DFT results

Q: What does HSE06 ΔSCF give for a Ge atom (bonded to 3 Si at 2.39 to 2.47 Å; 2.0 Å from the defect's centre; 6.6 Å into the Si0.75Ge0.25 from the interface) at a Ge vacancy (charge -1; spin moment 1 μB; 7.7 Å into the Si0.75Ge0.25 from the interface) in a stack of SiO₂-capped Si₀.₇₅Ge₀.₂₅(001) pseudomorphically strained to silicon (remark: atoms' shifts narrowly missed their lab check; one small model of the interface; the alloy is an ordered stand-in; the mean of any spin-split line)?
A: The Ge 2p core-level shift relative to the same atom in the defect-free structure is -0.78 eV.

Task: estimate the PBEsol ΔSCF on r2SCAN geometries result for As on Ge's site next to In on Ge's site in diamond-cubic Ge (Fd-3m) (at the measured lattice, charge 0, atom: Ge with 3 Ge at 2.42 to 2.43 Å and 1 In at 2.55 Å, 2.6 Å from the defect) (remark: such values missed their lab check; one k-point can split like atoms by about 0.3 eV).
Answer: Ge 2p XPS chemical shift relative to the defect-free host -0.33 eV